r²SCAN+rVV10 gives Hg3ZnS4 [I-42m] a ΔE_f of -0.4 eV atom⁻¹.